Ti8Si2C3N3 (P-3m1) was studied in r2SCAN, where its permittivity at 633 nm (ε1) equals -4.0 and its permittivity at 633 nm (ε2) equals 25.
Within r2SCAN, Sc2Pt4GaGe (Amm2, No. 38) is found to have a permittivity at 633 nm (ε1) of 7.0 and a permittivity at 633 nm (ε2) of 21.
LaAlGe (P-6m2) was studied in r2SCAN, where its permittivity at 633 nm (ε1) equals -1.1 and its permittivity at 633 nm (ε2) equals 12.
Within r2SCAN, CaAuIn3 (I4mm) is found to have a permittivity at 633 nm (ε1) of -6.5 and a permittivity at 633 nm (ε2) of 27.